Calculated properties

When TiF₂ (Fm-3m, cubic) is calculated with GGA-PBEsol, the frequency of the lowest Γ-point optical mode (negative values denote imaginary frequencies) is 310.6 1/cm. We ran PET-OMat-S (machine-learned potential) on RuCuAl (I4mm) and found that its frequency of the lowest Γ-point optical mode (negative values denote imaginary frequencies) is 180.3 1/cm.